First-principles data

We ran r2SCAN meta-GGA on the O impurity in the Σ19 (116)[1-10] symmetric tilt boundary of bcc tungsten (solute concentration per unit boundary area: 1.62 nm⁻²) (remark: this method missed its lab check) and found that its segregation energy at the most favorable segregation site, referenced to the lowest-energy bulk W site (negative means segregation is favorable) is -3.62 eV. We ran RPBE on Si diffusion along the coincidence interface of W(001) with TiN(001) (8:9 surface unit cells, twist angle 45°, in-plane strain in TiN of -0.2% and -0.2%) (remark: the same calculation in r2SCAN missed its lab check; an idealized interface) and found that its energy of the segregated solute minus that at its most stable site in bulk W is -1.70 eV.